Simulation summary

## grain-boundary Rh in bcc Mo, S3 (112)[1-10] symmetric tilt boundary, 1 solute atom per 0.73 nm²
GGA-PBEsol results
remark: the same calculation in r2SCAN missed its lab check
lowest segregation energy, referenced to a substitutional site in bulk Mo (negative values favour segregation): -0.53 eV